Computed values

| compound | symmetry | case | functional | remark | result | measured |
|---|---|---|---|---|---|---|
| Al3CoCu2 | No. 156 | - | EAM (force field) | doubtful: it relaxed to a cell whose proportions differ from the given one's by over 8% | lowest Γ-point phonon frequency excluding acoustic modes (imaginary reported as negative) 51.49 cm^-1 | - |
| BaMg | No. 123 | (101) surface plane, 12.1 Å slab | rMS-RPBEl | - | γ_surf 0.37 J/m2 | - |
| AuPtTi | No. 107 | (110) surface plane, 9.4 Å slab | r2SCAN meta-GGA | - | N(E) within ~0.2 eV of EF 0.513 states/eV per atom | - |
| Br3I5Li2Y2 | No. 8 | - | HSE06+D3 | - | ΔH_mix relative to LiYI4 (P2/m) and LiYBr4 (P2/m) 4.641 meV per atom | - |
| Fe2KSe3 | No. 63 | (110) surface plane, 6.9 Å slab | PET-OMat-S (machine-learned potential) | - | γ_surf 0.10 J/m2 | - |
| bismuth sesquioxide | No. 60 | (010) surface plane, 7.8 Å slab | HSE06 hybrid DFT | - | computed electronic band gap 3.65 eV | bulk Bi2O3 (α, monoclinic, P21/c): band gap = 2.85 eV |
| MnIr3Al2 | P-3m1 | (10-10) surface, 14.7 Å film | GGA-PBEsol | - | mean nearest-neighbour (NN) spacing 2.523 Å; height difference between the highest and lowest nuclei in the film 13.33 Å; shortest interatomic contact 2.403 Å | - |
| BaI2O6 | No. 15 | (110) surface plane, 12.3 Å slab | HLE16 | - | EA 4.10 eV | - |
| chalcopyrite ZnGeAs2 | I-42d | Si substituting for Ge, 1 in 10 | evGW0@r²SCAN | - | computed widest gap in the density of states around EF 1.191 eV; computed E_gap (HOMO-LUMO) 1.191 eV | undoped ZnGeAs2 (chalcopyrite, I-42d): band gap = 1.15 eV (300 K) |
| Be2Cl3I | No. 8 | neutral chlorine vacancy defect (site 1 of 3), 36-atom supercell | HSE06+D3 | - | average displacement of first-nearest-neighbor atoms away from the defect site 0.066 Å; maximum displacement of a host atom from its unrelaxed position 0.322 Å | - |
| CaF6GaLi | No. 149 | - | PET-MAD-S 1.6+D3(BJ) (machine-learned potential) | - | C44 51.06 GPa; polycrystalline Poisson's ratio ν (Hill average) 0.282; longitudinal sound velocity vl (polycrystalline) 5.848 km s⁻¹; transverse acoustic velocity vT in polycrystalline form 3.223 km s⁻¹; ΘD (elastic) 468.0 K | - |
| AuTi2 | No. 139 | neutral hydrogen at an interstitial site, 27-atom supercell, Ti-rich conditions | GGA-PBEsol | - | defect formation energy -0.57 eV | - |
| Mo2PtTi | No. 131 | neutral molybdenum vacancy defect, 32-atom supercell | HSE06 hybrid DFT | - | N(E) within ~0.4 eV of EF 0.820 states/eV per atom | - |
| F6K2NaZn | No. 225 | (110) surface plane, 8.8 Å slab | r2SCAN meta-GGA | - | vacuum work function 7.87 eV | - |
| GaSeZr | No. 129 | (100) surface plane, 5.5 Å slab | HISS | doubtful: it includes the strain energy of another functional's geometry | γ_surf 1.51 J/m2 | - |
| WZnAl2 | I-4m2 | - | GGA-PBEsol | - | lowest Γ-point phonon frequency excluding acoustic modes (imaginary reported as negative) 136.5 cm^-1 | - |
| PdPtAg7 | P-6 | - | PET-OMAD-S (machine-learned potential) | - | Hill shear modulus 32.41 GPa; Hill-averaged Young's modulus 89.87 GPa; Γ-point frequency of the computational cell's topmost phonon branch 186.2 cm^-1; ΔH_mix relative to Pd2Ag7 (P-62m) and Pt2Ag7 (P-62m) -0.220 meV per atom; polycrystalline Poisson's ratio ν (Hill average) 0.386; longitudinal sound velocity vl (polycrystalline) 3.827 km s⁻¹ | - |
| HfN2Zn | No. 166 | - | GGA-PBEsol | doubtful | electron band mass 0.48 mₑ | - |
| ScAlNb2O8 | Cm | neutral Nb interstitial, 36-atom cell | revPBE0 | doubtful: the result may have an error that comes from the set-up or the analysis | largest atomic spin magnetic moment 0.470 Bohr magnetons | - |
| 1T-chromium ditelluride | - | two-dimensional (2D) nanosheet, 2-layer | HSE06 hybrid DFT | - | computed electronic band gap 0.00 eV | - |
| α-elemental tin | - | substitutional lithium, 1/32 substitution | r2SCAN meta-GGA | - | a 6.545 Å; average bond length at the dopant site (4 nearest neighbors) 2.670 Å; ΔV/V (per-atom volumes) -0.990 % | - |
| Pb6SSe3Te2 | Pmm2 | Bi substituting for Pb (site 1 of 6), 1 in 24 | HSE06 hybrid DFT | - | computed widest gap in the density of states around EF 0.690 eV; computed E_gap (HOMO-LUMO) 0.000 eV | - |
| vanadium(IV) selenide | - | iodine substitutional on selenium in a sheet, doped with 12.5% iodine | r²SCAN+rVV10 | doubtful: the moment doesn't fit the electron count, so bands are partly filled on this k-mesh | total spin moment per cell 3.944 Bohr magnetons; largest atomic spin magnetic moment 1.118 Bohr magnetons | - |
| As5Ga5In2P2 | No. 8 | neutral indium vacancy defect (next to 1 As and 3 P), 42-atom supercell | GGA-PBEsol | - | computed widest gap in the density of states around EF 0.415 eV; computed E_gap (HOMO-LUMO) 0.000 eV | - |